Calculated properties

HSE06 gives the BaLaAlTe₄(010) surface (P2₁/m, no. 11) (Te termination above BaLaAlTe₂, from the bulk band edges) an EA of 4.08 eV.
r2SCAN+U gives the ilmenite-type ZnMnO₃(101̄7) surface (O termination above ZnO and Mn, from the bulk band edges) an EA of 5.10 eV.